DFT results

When interstitial W in alpha-Al2O3 (R-3c) (net spin 2 μB at charge +2 and 1 μB at charge +1) is calculated with r2SCAN meta-GGA (remark: from an extrapolated curve; such barriers missed their lab check, and real ones can be far lower), the classical electron capture barrier at charge +2 from the configuration coordinate diagram is 0.43 eV.
We ran HSE06 hybrid DFT on Cd on a lattice site in diamond cubic elemental silicon (Fd-3m) (μ_tot(q = 0) = 2 μB, μ_tot(q = -1) = 1 μB) (remark: the spin is unsure; the carrier changes its orbital on the way; from an extrapolated curve; such barriers missed their lab check, and real ones can be far lower) and found that its E_b,p (classical, CC diagram, q = -1 before capture) is 0.42 eV.
When an Au substitutional on Ti in rutile titania (P4_2/mnm) (m = 1 μB (q = 0) and 0 μB (q = -1), metastable geometry for q = 0 and -1) is calculated with r2SCAN meta-GGA (remark: one charge is never the lowest (negative U); depends on the cell's size; the host also self-traps holes; a lower state was found; from an extrapolated curve; such barriers missed their lab check, and real ones can be far lower), the E_b,p (classical, CC diagram, q = -1 before capture) is 0.00 eV.
We ran HISS on a Se substitutional on O in monoclinic gallia (O site, CN = 3 (Ga), d_avg = 1.91 Å, M = 0 μB (q = +2), 1 μB (q = +1)) (remark: a lower electronic state was found; one charge is never the lowest (negative U); one vibration describes it poorly; the host also self-traps holes; such barriers missed their lab check, and real ones can be far lower) and found that its E_b,p (classical, CC diagram, q = +1 before capture) is 0.01 eV and its activation barrier for capture of a hole at charge +1, Marcus model is 0.00 eV.